1. cubic ZnS: DFT (LDA) energy relative to the wurtzite structure -3.27 meV/atom